DFT results

crystal; system; theory; remark; energy per atom relative to the bulk metal [eV]; binding energy per atom against free atoms (positive if bound) [eV]
supported Ti cluster (6 atoms) on clean TiO2(110) in the rutile structure; lowest form found, unreacted with the surface; PBEsol; "the same calculation in r2SCAN+rVV10 missed its lab check; a larger cell may hold a lower, longer shape; rests on an intact structure that is metastable against reacting with the surface; a cluster reacted with the surface in this method; depends on the slab's thickness; the flat form isn't level"; 0.28; 5.54